Simulation summary

Formula & Symmetry & Case & Method & Unit cell dimension a [angstrom] & Cell parameter along the b axis [angstrom] & Cell parameter along the c axis [angstrom] & Mass density [g/cm³] & Average nearest-neighbor distance [angstrom] & Shortest Fe–neighbor distance in the first coordination shell [angstrom] \\
\hline
FeTaO2Se2 & P2/m & +0.75% uniaxial strain along [001] & PBEsol & 5.614 & 3.066 & 5.674 & 7.530 & 2.168 & 2.140 \\